C2H12B2N2 (P21/c) by r2SCAN+rVV10 → electron density of states mass 4.6 m_e, effective density of conduction states at 300 K 2.5e+20 per cm³, distance to the next conduction band 0.00 eV, hole mass 2.9 m_e, hole density of states mass 5.0 m_e, effective density of valence states at 300 K 2.8e+20 per cm³
monoclinic RbAgHCl₃ (C2/m) by r2SCAN+rVV10 → electron density of states mass 0.71 m_e, effective density of conduction states at 300 K 1.5e+19 per cm³, distance to the next conduction band 1.03 eV, hole mass 1.8 m_e, hole density of states mass 2.4 m_e, effective density of valence states at 300 K 9.3e+19 per cm³
cubic lithium tetracyanoborate (P-43m) by r²SCAN → electron density of states mass 8.9 m_e, effective density of conduction states at 300 K 6.7e+20 per cm³, distance to the next conduction band 0.00 eV, hole mass 6.8 m_e, hole density of states mass 21 m_e, effective density of valence states at 300 K 2.4e+21 per cm³
tetragonal CsNa₂TcO₄ (I-42m) by r²SCAN → electron density of states mass 3.4 m_e, effective density of conduction states at 300 K 1.6e+20 per cm³, distance to the next conduction band of its spin 0.00 eV, hole mass 5.3 m_e, hole density of states mass 6.2 m_e, effective density of valence states at 300 K 3.9e+20 per cm³
monoclinic K₂CrNp₂S₆ (C2/m) by r2SCAN+rVV10 → electron density of states mass 5.0 m_e, effective density of conduction states at 300 K 2.8e+20 per cm³, distance to the next conduction band of its spin 0.10 eV, distance to the conduction bottom of the other spin 0.81 eV, hole mass 4.6 m_e, hole density of states mass 5.1 m_e
triclinic MgCrO₄·11H₂O (P-1) by r2SCAN+rVV10 → electron density of states mass 11 m_e, effective density of conduction states at 300 K 9.1e+20 per cm³, distance to the next conduction band 0.00 eV, hole density of states mass 19 m_e, effective density of valence states at 300 K 2e+21 per cm³, distance to the next valence band 0.00 eV
monoclinic C₁₀H₂₀Br₂GeS₄ (P2/c) by r2SCAN+rVV10 → electron density of states mass 1.3 m_e, effective density of conduction states at 300 K 3.9e+19 per cm³, distance to the next conduction band 0.00 eV, hole mass 2.0 m_e, hole density of states mass 2.3 m_e, effective density of valence states at 300 K 8.8e+19 per cm³
Ga4GeS7 (Pc) by r²SCAN → electron density of states mass 0.49 m_e, effective density of conduction states at 300 K 8.5e+18 per cm³, distance to the next conduction band 0.07 eV, hole mass 2.8 m_e, hole density of states mass 4.1 m_e, effective density of valence states at 300 K 2.1e+20 per cm³
Ca5SnS6 (C2/m) by r²SCAN → electron density of states mass 0.99 m_e, effective density of conduction states at 300 K 2.5e+19 per cm³, distance to the next conduction band 0.64 eV, hole mass 2.8 m_e, hole density of states mass 4.5 m_e, effective density of valence states at 300 K 2.4e+20 per cm³
rhombohedral MgRh₂IrO₆ (R3) by r²SCAN → electron density of states mass 16 m_e, effective density of conduction states at 300 K 1.5e+21 per cm³, distance to the next conduction band of its spin 0.88 eV, hole mass 6.7 m_e, hole density of states mass 16 m_e, effective density of valence states at 300 K 1.6e+21 per cm³
K2B12F12 (C2/c) by r²SCAN → electron density of states mass 0.74 m_e, effective density of conduction states at 300 K 1.6e+19 per cm³, distance to the next conduction band 0.59 eV, hole density of states mass 28 m_e, effective density of valence states at 300 K 3.7e+21 per cm³, distance to the next valence band 0.00 eV
orthorhombic CaErO(BO₃) (Pnma) by r²SCAN → electron density of states mass 0.57 m_e, effective density of conduction states at 300 K 1.1e+19 per cm³, distance to the next conduction band 0.33 eV, hole mass 2.6 m_e, hole density of states mass 3.1 m_e, effective density of valence states at 300 K 1.4e+20 per cm³